Q: What does transition-state theory on r²SCAN+rVV10 (no better than guessing on published processes) give for the initial uptake of triethylaluminium after the inhibitor (dimethylamino)trimethylsilane (100 Pa; a layer with a one-molecule gap in each cell wherever it stays) on bare Ru(0001) versus amorphous SiO2 with 4.1 OH per nm² (precursor at 10 Pa) (remark: this method missed its lab check on sticking probabilities; first steps on ideal surfaces, not a film's selectivity; one patch of a glass that a learned potential made; the slab has a lower form; this approach missed its lab check on selectivity; uptake on Ru(0001) may be too high; uptake on SiO2 may be too high)?
A: The log10 of the uptake selectivity for Ru(0001) over SiO2 (ratio of rates) at 150 °C is 1.7 and the log10 of the uptake selectivity for Ru(0001) over SiO2 (ratio of rates) at 250 °C is 2.6.